Calculated properties

PBE0-1/3 predicts that Cu2In2SeS3 (C2) has a volume of 22.2 Å3/atom. vdW-DF3-opt1 gives Ti$_3$InAl$_2$ (P4/mmm, tetragonal) (remark: doubtful: it includes the strain energy of another functional's geometry) a ΔH$_f$ of -0.34 eV/atom. HSE06 gives Mg$_2$Ga (P$\bar{6}$2m, hexagonal) (remark: doubtful: it includes the strain energy of another functional's geometry) a ΔH$_f$ of -0.15 eV/atom. As measured, Mg2Ga (P-62c) has a formation enthalpy of -27.2 kJ/mol, or -0.0941 eV/atom (derived from measured fusion and liquid mixing enthalpies, fusion and mixing calorimetry). PET-MAD-S 1.6 (machine-learned potential) predicts that Cd$_4$ZnSTeSe$_3$ (C2, monoclinic) has a volume of 28.0 Å3/atom.